DFT results

Crystal, Space group, Case, Method, Remark, Result
SrS, -, "thin film exposing the (001) face, about 9 Å thick, with Ca for the outermost Sr", r²SCAN, -, calculated band gap 2.92 eV
ZnSiPAs, Cc, -, r²SCAN, -, shortest distance between two atoms 2.260 Å
Y2TaNbO8, "P1, no. 1", -, PBEsol, doubtful: it includes the strain energy of another functional's geometry, formation energy -3.23 eV/atom
RhGe, "Pnma, no. 62", "(001) face, 9.7 Å film", LDA, -, density of states within about 0.2 eV of the Fermi level 0.544 states/eV per atom
GaSe, -, nanosheet, PBE, -, lattice constant a 3.820 Å; height between the outermost atoms 4.835 Å
CaCrO4, I41/amd, "(110) surface, 7.8 Å film", PBE, doubtful, mean distance to the nearest neighbour 1.776 Å; distance between the film's outermost nuclei 7.124 Å; shortest distance between two atoms 1.645 Å
Y2SiGeO7, "Cm, no. 8", -, MACE-MPA-0 (machine-learned potential), -, formation energy -3.08 eV/atom
Ga10AlInP10As2, "P1, no. 1", "neutral interstitial As, 24-atom cell", PBEsol, doubtful, net spin moment of the cell 0.315 μB; largest spin moment on one atom 0.041 μB